First-principles data

With PET-OMat-S (machine-learned potential), we obtain for CrTaC$_2$ in P$\bar{6}$, #174 a bulk elastic modulus of 294 GPa.
Calculations on ordered InSb$_{0.75}$P$_{0.25}$ in P$\bar{4}$3m, #215 with RPBE+U yield a calculated ε(lowest unoccupied) − ε(highest occupied) of 0.000 eV.
Calculations on a (11$\bar{2}$0)-oriented surface of FeCoSi$_4$ in R$\bar{3}$m, #166 (5.7 Å thick film) with DFT-PBE (remark: doubtful) yield a D(E) averaged from about 0.2 eV below to about 0.2 eV above E$_F$ of 0.555 states/eV per atom.
Calculations on an atomically thin sheet of GeBiSbTe₄ in R3m, #160 (1L nanosheet) with rev-vdW-DF2 yield an IP of 5.21 eV.
Calculations on a (101) film of NiFe (about 10 Å thick ({111} on the underlying cubic axes), with Mn for the outermost Fe) with DFT (r2SCAN) yield a magnetization M of 1.97 μB per atom.
With vdW-DF-C09, we obtain for Y replacing Ba ($\mathrm{Y_{Ba}}$) in cubic BaSnO$_3$ in Pm$\bar{3}$m, #221 (sublattice concentration 1/7) (remark: doubtful: it includes the strain energy of another functional's geometry) a substitution energy E$_{sub}$ of -0.27 eV.
Calculations on a (110)-oriented surface of CoAgAl$_2$ in P4/mmm, #123 (4.0 Å thick film) with DFT-PBEsol yield a surface energy per unit area of 1.68 J/m².
Calculations on a (11$\bar{2}$0)-oriented surface of HfMoN$_2$ in P$\bar{6}$m2, #187 (5.9 Å thick film) with DFT-PBE (remark: doubtful: it includes the strain energy of another functional's geometry) yield a surface energy per unit area of 2.26 J/m².
Calculations on θ-Al2O3 in C2/m with RPBE yield a calculated electronic band gap of 4.47 eV. As measured, Al2O3 (C2/m) has a band gap of 7.4 eV (θ).
With DFT (r2SCAN), we obtain for a (111)-oriented surface of diamond-cubic Ge in Fd$\bar{3}$m, #227 (13.1 Å film with H-terminated surfaces) an IP of 4.57 eV.
Calculations on Al replacing Zn ($\mathrm{Al_{Zn}}$) (site 1 of 2) in HZn$_2$PO$_5$ in P$\bar{1}$, #2 (sublattice concentration 1/8) with DFT-PBEsol yield a substitution energy E$_{sub}$ of -1.07 eV.
Calculations on the (11-20) surface of PtCuGaAs in P3m1 (5.7 Å film) with DFT-PBE (remark: doubtful: it includes the strain energy of another functional's geometry) yield a surface energy per unit area of 0.88 J/m².
With DFT (r2SCAN), we obtain for Sr$_3$HfTa$_2$O$_9$ in Cmmm, #65 a density ρ of 7.838 g/cc, an average nearest-neighbour interatomic distance of 2.189 Å, an a of 5.750 Å, a b-axis lattice constant of 17.22 Å, a unit-cell parameter c of 4.053 Å and an avg. distance from Ta to its 6 NNs of 2.020 Å.
With DFT-PBE, we obtain for the (11-20) surface of InAlBi2 in R-3m (8.5 Å film) a work function Φ of 4.15 eV.
With DFT-PBEsol, we obtain for a neutral missing In atom ($\mathrm{V_{In}}$) in CuIn$_2$O$_4$ in I4$_1$/amd, #141 (28-site supercell) a mean radial displacement of the defect's first coordination shell (positive outward) of 0.178 Å and a maximum atomic displacement in the host lattice of 0.231 Å.
Calculations on a (111)-oriented surface of bcc K (12.0 Å thick film) with DFT-PBEsol yield a work function Φ of 2.18 eV. Experimentally, K (Im-3m) has a work function of 2.29 eV (polycrystal, photoelectric effect).
With DFT-PBE, we obtain for a neutral P-on-Al antisite defect ($\mathrm{P_{Al}}$) in InGa$_3$Al$_2$P$_6$ in P$\bar{4}$m2, #115 (24-atom simulation cell, with respect to the elemental phases) (remark: doubtful: it includes the strain energy of another functional's geometry) an E$_f$ of 2.94 eV.
Calculations on ordered Ga$_{0.5}$Al$_{0.5}$N in R$\bar{3}$m, #166 with HSE06@PBE yield a calculated lowest direct bandgap of 4.170 eV.
Calculations on a (11$\bar{2}$0)-oriented surface of PdAg$_3$ in P$\bar{6}$m2, #187 (5.6 Å thick film) with DFT-PBEsol yield a surface energy per unit area of 1.36 J/m².
Calculations on the (110) surface of B2 ScAg in Pm-3m (9.6 Å film) with DFT-PBEsol yield a work function Φ of 3.67 eV.
With PBE+D3, we obtain for the (010) surface of GeSiN2O in Cm (6.0 Å film) an electron affinity χ of 4.76 eV.
With HSE06@PBE, we obtain for the (11-20) surface of NaBiS2 in R-3m (8.0 Å film) an IP of 5.21 eV.
With DFT-PBEsol, we obtain for Ga$_3$PAs$_2$ in Imm2, #44 a mean atomic volume of 21.8 Å^3/atom.
Calculations on B substituting for Si in Hf2SnSiO8 in I-4m2 (1 in 4) with DFT-PBE yield an a of 6.741 Å, a unit-cell parameter c of 6.431 Å, an average bond length at the dopant site (4 nearest neighbors) of 1.497 Å and a per-atom volume change ΔV/V$_0$ of -0.737 %.
Calculations on a two-dimensional (2D) nanosheet of TiSn$_3$Se$_8$ in P2/m, #10 (1-layer) with PET-OMat-S (machine-learned potential) (remark: doubtful: it includes the strain energy of another functional's geometry) yield a formation enthalpy of -0.50 eV/atom.
Calculations on a (10$\bar{1}$0)-oriented surface of ε-TaN in P$\bar{6}$2m, #189 (16.5 Å thick film) with DFT-PBEsol yield a work function Φ of 4.45 eV. In experiments on TaN (phase not stated), the work function is 4.3 eV (film, approximate, gate metal).
With DFT-PBEsol, we obtain for Al$_2$In$_2$P$_2$AsSb in Pmm2, #25 a calculated electronic band gap of 0.47 eV.
With DFT-PBEsol, we obtain for the (11-20) surface of La2O2Se in P-3m1 (8.1 Å film) a surface energy per unit area of 0.86 J/m².
With DFT-PBE, we obtain for Hg replacing In ($\mathrm{Hg_{In}}$) in InGaNAs in R3m, #160 (sublattice concentration 1/7) an a of 3.794 Å, a unit-cell parameter c of 18.94 Å, an average bond length at the dopant site (3 nearest neighbors) of 2.455 Å and a per-atom volume change ΔV/V$_0$ of 0.216 %.
With vdW-DF-cx, we obtain for a two-dimensional (2D) nanosheet of ordered MoS$_{1.5}$Te$_{0.5}$ in P2$_1$/m, #11 (number of layers: 2) an IP of 5.99 eV.
Calculations on Sn replacing Bi ($\mathrm{Sn_{Bi}}$) (site 1 of 3) in a sheet of Bi$_3$SbSe$_3$Te$_3$ (sublattice concentration 1/6) with PBE+D3 (remark: doubtful: the moment doesn't fit the electron count, so bands are partly filled on this k-mesh) yield a calculated largest E$_g$ near the Fermi energy of 0.463 eV and a calculated ε(lowest unoccupied) − ε(highest occupied) of 0.000 eV.
With DFT (LDA), we obtain for ordered Ta$_{0.5}$Nb$_{0.5}$C in P$\bar{6}$m2, #187 a D(E) averaged from about 0.4 eV below to about 0.4 eV above E$_F$ of 0.722 states/eV per atom.